Simulation summary

The (0001) surface of Sc4ZrNb3Al6 in P6mm was studied in r²SCAN, where its specific surface energy equals 1.80 J m⁻².